Simulation summary

InN in P-6m2 by DFT (PBE) → DOS near E<sub>F</sub> (about ±0.2 eV) 0.183 states/eV per atom, average Fermi velocity 4.008 10⁵ m/s, E − E<sub>WZ</sub> 572.7 meV/atom
CSi<sub>3</sub> in R3m, ε<sub>biax</sub> = -1.2% in the (0001) plane by DFT (PBEsol) → DOS near E<sub>F</sub> (about ±0.2 eV) 0.234 states/eV per atom, average Fermi velocity 8.389 10⁵ m/s, ⟨σ<sub>∥</sub>⟩ (tension positive) -2.399 GPa
Ti<sub>3</sub>HfN<sub>4</sub> in R-3m by optB86b-vdW → DOS near E<sub>F</sub> (about ±0.2 eV) 0.391 states/eV per atom
GaInSb<sub>2</sub> in Cm by revPBE → DOS near E<sub>F</sub> (about ±0.2 eV) 0.403 states/eV per atom, average Fermi velocity 8.993 10⁵ m/s
Nb<sub>5</sub>CN<sub>4</sub> in R-3m, 20 GPa by r2SCAN+D3(BJ) → DOS near E<sub>F</sub> (about ±0.2 eV) 0.383 states/eV per atom
WZrSTe3 in P3m1 by rVV10 → DOS near E<sub>F</sub> (about ±0.2 eV) 0.482 states/eV per atom
FeMnO<sub>3</sub> in R3c, 3 GPa by DFT (PBE) → DOS near E<sub>F</sub> (about ±0.2 eV) 0.643 states/eV per atom, spin polarization around the Fermi energy -40.89 %, max. atomic spin moment m<sub>s</sub> 3.825 μB
NiMn<sub>2</sub>Si in F-43m, at the lattice parameters of Mn<sub>2</sub>RuSi by DFT (PBEsol) → DOS near E<sub>F</sub> (about ±0.2 eV) 0.953 states/eV per atom, average Fermi velocity 1.352 10⁵ m/s, spin polarization around the Fermi energy 45.03 %, max. atomic spin moment m<sub>s</sub> 2.718 μB
WPbS<sub>2</sub>Se<sub>2</sub> in Cm, at the lattice parameters of SnWS<sub>2</sub>Se<sub>2</sub> by rVV10 → DOS near E<sub>F</sub> (about ±0.2 eV) 0.299 states/eV per atom
LiNiOS in R3m, at 8 GPa by RPBE → DOS near E<sub>F</sub> (about ±0.2 eV) 0.593 states/eV per atom, average Fermi velocity 2.684 10⁵ m/s
RuHfSr<sub>2</sub>O<sub>6</sub> in I4/m by optB86b-vdW → DOS near E<sub>F</sub> (about ±0.2 eV) 0.276 states/eV per atom, spin polarization around the Fermi energy -92.85 %, max. atomic spin moment m<sub>s</sub> 1.380 μB
Fe2CoPd2Ni in Amm2, +3% uniaxial strain along [010] by DFT (PBE) → DOS near E<sub>F</sub> (about ±0.2 eV) 0.841 states/eV per atom, spin polarization around the Fermi energy -67.74 %, max. atomic spin moment m<sub>s</sub> 2.965 μB, energy relative to the unstrained structure 4.242 meV/atom, σ<sub>uniaxial</sub> (tensile > 0) 3.630 GPa
NiCo<sub>3</sub>Fe<sub>4</sub> in I4/mmm, ε<sub>biax</sub> = +2.4% in the (100) plane by DFT (PBEsol) → DOS near E<sub>F</sub> (about ±0.2 eV) 1.040 states/eV per atom, spin polarization around the Fermi energy -70.10 %, max. atomic spin moment m<sub>s</sub> 2.859 μB
CrNb<sub>2</sub>N<sub>3</sub> in Immm by WC → DOS near E<sub>F</sub> (about ±0.2 eV) 0.542 states/eV per atom, spin polarization around the Fermi energy 40.67 %, max. atomic spin moment m<sub>s</sub> 2.222 μB
CuRuNb<sub>2</sub> in P4/mmm, -1% [001] uniaxial strain by DFT (PBEsol) → DOS near E<sub>F</sub> (about ±0.2 eV) 0.798 states/eV per atom, average Fermi velocity 3.156 10⁵ m/s, energy relative to the unstrained structure 0.390 meV/atom, σ<sub>uniaxial</sub> (tensile > 0) -1.024 GPa
Al<sub>2</sub>Th in P6/mmm, -1.2% [0001] uniaxial strain by DFT (r2SCAN) → DOS near E<sub>F</sub> (about ±0.2 eV) 0.213 states/eV per atom, average Fermi velocity 4.469 10⁵ m/s, energy relative to the unstrained structure 0.890 meV/atom, σ<sub>uniaxial</sub> (tensile > 0) -0.902 GPa